Simulation summary

Compound & System & Method & Remark & Minimum S-Si distance from the solute [Å] & Minimum S-Ti distance from the solute [Å] & Minimum S-Al distance from the solute [Å] & Minimum S-N distance from the solute [Å] & net atomic charge of the S solute (Bader) [e] & Voronoi cell volume of the S solute [Å³] \\
\hline
S substituting for Ti at the coincidence interface of C54 TiSi2(001) with N-terminated wurtzite AlN(000-1) & most stable site, one solute atom per 0.79 nm², matched at 4:9 surface cells, rotated by 0.1°, AlN strained by 2.5% and 1.9%, with a the shortest axis and c the longest & r2SCAN & an idealized interface, with no sites tried inside the AlN & 2.18 & 2.45 & 2.88 & 2.94 & -1.48 & 16.0 \\